| Formula | Space group | System | Functional | Result |
|---|---|---|---|---|
| Pb2SnS3 | Immm | +1.5% biaxial strain in the (010) plane | r²SCAN | energy relative to the unstrained cell 5.267 meV/atom; mean in-plane stress, positive in tension 2.078 GPa |
| tetragonal Mg2CdZnO4 | P-4m2 | (001) biaxial strain, ε = +2% | MACE-MPA-0 (machine-learned potential) | volume 13.4 Å³/atom |